First-principles data

* Br3 Cs1 In1 (010) (P-1, triclinic), 15.0 Å thin film: HSE06 hybrid DFT valence band maximum below the vacuum level 6.40 eV
* Ga1 Nb2 Zn3 (R-3m, rhombohedral), Zr_Nb, 1 of 8 replaced: PET-OMat-S (machine-learned potential) substitution energy E_sub -0.45 eV